At the r2SCAN level, L12 FePd3 (spins alternating (110) planes) shows a volumetric mass density of 10.80 g/cm³ and a mean nearest-neighbour distance of 2.723 angstrom.
At the SevenNet-0 (machine-learned potential) level, Pb2Zn3SeTe4 (Immm) shows a ΔHf of -0.29 eV/atom.
According to PBEsol, UAs2 (P4/nmm) has an average DOS within approximately ±0.2 eV of the Fermi level of 1.730 states/eV per atom, a DOS spin polarization near EF of 75.25 %, a Hill shear modulus of 65.23 GPa, a VRH-averaged elastic modulus E of 164.4 GPa, an elastic constant C11 of 195.1 GPa and an elastic constant C12 of 112.3 GPa.
At the SevenNet-l3i5 (machine-learned potential) level, Pb2STe (R3m) shows an atomic volume of 31.0 Å3/atom.